Simulation summary

[hybrid DFT (HSE06)] La2MgGeO6 (P2_1/c), temperature: 300: highest principal lattice thermal conductivity at 300 K from the Peierls–Boltzmann equation with the HSE06 hybrid functional = 4.80 W/(m K), average isotopically pure lattice thermal conductivity at 300 K (BTE, HSE06) = 4.30 W/(m K), fractional four-phonon scattering rate Γ4/Γ_tot of heat-carrying phonons at 300 K from the HSE06 Boltzmann transport equation (BTE) = 7.0 %, mean free path above which phonons carry half of the heat at 300 K (Boltzmann transport, HSE06) = 39.8 nm, a-axis lattice thermal conductivity at 300 K (BTE, HSE06) = 4.79 W/(m K), HSE06 phonon thermal conductivity in the b direction at 300 K from Boltzmann transport theory = 4.30 W/(m K)
[anisotropic Eliashberg theory in r²SCAN] zirconium titanium nitride (ZrTi3N4) (Cmmm): superconducting transition temperature from anisotropic Eliashberg theory in r2SCAN, including any correction for spin-orbit coupling = 13.3 K
[derived from AMSET without the carriers' screening of phonons (r²SCAN's bands fitted to HSE06's, with spin-orbit coupling), and from the phonons' Boltzmann equation (r²SCAN+rVV10)] Be2TeSe (I-42d): peak p-type ZT at 600 K with the lattice thermal conductivity scaled from 300 K = 0.0465
[DFT (r2SCAN)] strontium bismuth tantalum oxide (Sr2BiTaO6) (C2/m), (001) surface (remark: perhaps lowered by a distortion): surface energy γ = 0.58 J m⁻²